Simulation summary

InRh₂Mg (Fm3̄m) was studied in phonons alone in r²SCAN, at 300 K, where its electron mean free path λ at 300 K (r2SCAN) equals 35.0 nm.

Within phonons alone in r²SCAN, at 300 K, AlHf₂C MAX phase is found to have an electron mean free path λ at 300 K (r2SCAN) of 11.5 nm.

Within phonons alone in r²SCAN, at 300 K, LiCoAl5 (P4/mmm) is found to have an electron mean free path λ at 300 K (r2SCAN) of 16.5 nm.

Within phonons alone in r²SCAN, at 300 K, NbP (P-6m2) is found to have an electron mean free path λ at 300 K (r2SCAN) of 20.4 nm.

Au₃MgSc (I4mm) was studied in phonons alone in r²SCAN, at 300 K, where its electron mean free path λ at 300 K (r2SCAN) equals 9.7 nm.

Within phonons alone in r²SCAN, at 300 K, Pt3Be (P4/mmm) is found to have an electron mean free path λ at 300 K (r2SCAN) of 9.6 nm.

TiZr₃Sb₂ (P4̄m2) was studied in phonons alone in r²SCAN, at 300 K, where its electron mean free path λ at 300 K (r2SCAN) equals 6.9 nm.

ThCr2Si2-type Rh₂BaAs₂ was studied in phonons alone in r²SCAN, at 300 K, where its electron mean free path λ at 300 K (r2SCAN) equals 4.1 nm.

Within phonons alone in r²SCAN, at 300 K, Ag₂RuSc₂ (I4/mmm) is found to have an electron mean free path λ at 300 K (r2SCAN) of 10.9 nm.

SrCaCu2 (P-6m2) was studied in phonons alone in r²SCAN, at 300 K, where its electron mean free path λ at 300 K (r2SCAN) equals 16.1 nm.

Ga₂Zr (Imma) was studied in phonons alone in r²SCAN, at 300 K, where its electron mean free path λ at 300 K (r2SCAN) equals 22.3 nm.

Within phonons alone in r²SCAN, at 300 K, ZrZnAl2 (P4/mmm) is found to have an electron mean free path λ at 300 K (r2SCAN) of 23.9 nm.